MoO3 in Cmcm (+0.8% biaxial strain in the (100) plane) was studied in r2SCAN+rVV10, where its strain energy equals 0.737 meV per atom and its average in-plane stress (tensile positive) equals 1.650 GPa. SeS in P1 (+2% biaxial strain in the (001) plane) was studied in PET-MAD-S 1.6+D3(BJ) (machine-learned potential) (remark: doubtful: it relaxed to a cell whose proportions differ from the given one's by over 8%), where its strain energy equals 0.832 meV per atom and its average in-plane stress (tensile positive) equals 0.231 GPa. Within Buckingham (force field), anatase titanium(IV) oxide in I4_1/amd, no. 141 (-2% biaxial strain in the (001) plane) is found to have a strain energy of 12.57 meV per atom and an average in-plane stress (tensile positive) of -9.015 GPa. Within PBEsol, Ir2ScHf in P4_2/mmc, no. 131 (+3.6% uniaxial strain along [100], other dimensions held) is found to have a strain energy of 12.96 meV per atom and an axial stress under uniaxial loading (tensile positive) of 7.730 GPa. Within r2SCAN, Cu4CoNb in F-43m, no. 216 (-3% biaxial strain in the (001) plane) is found to have a strain energy of 25.41 meV per atom and an average in-plane stress (tensile positive) of -11.63 GPa. LuBiO2 in R-3m (-1.5% uniaxial strain along [0001]) was studied in SevenNet-l3i5 (machine-learned potential), where its strain energy equals 3.052 meV per atom and its axial stress under uniaxial loading (tensile positive) equals -3.742 GPa. BaSrAgBi in F-43m (+2% biaxial strain in the (111) plane) was studied in r2SCAN, where its strain energy equals 4.483 meV per atom and its average in-plane stress (tensile positive) equals 1.085 GPa. NiPt7 in Fm-3m, no. 225 (-1% uniaxial strain along [111]) was studied in HSEsol (remark: doubtful: the cells may be in different spin or electronic states, so their differences needn't come from the stated change), where its strain energy equals -66.95 meV per atom and its axial stress under uniaxial loading (tensile positive) equals -3.813 GPa. ScLuSi in I4/mmm, no. 139 (-3% biaxial strain in the (001) plane) was studied in r2SCAN (remark: doubtful), where its strain energy equals 22.97 meV per atom. Within MACE-MPA-0 (machine-learned potential), Pt6TiY in P4/mmm, no. 123 (+3.38% shear strain between [110] and [001]) is found to have a strain energy of 5.972 meV per atom and a shear stress of 3.412 GPa. Within SOGGA, Ag5PO4F2 in Amm2, no. 38 (-1.5% uniaxial strain along [100]) is found to have a strain energy of 0.625 meV per atom and an axial stress under uniaxial loading (tensile positive) of -1.033 GPa. InScY6N8 in P2/m, no. 10 (-1% biaxial strain in the (100) plane) was studied in r2SCAN, where its strain energy equals 3.428 meV per atom and its average in-plane stress (tensile positive) equals -3.786 GPa.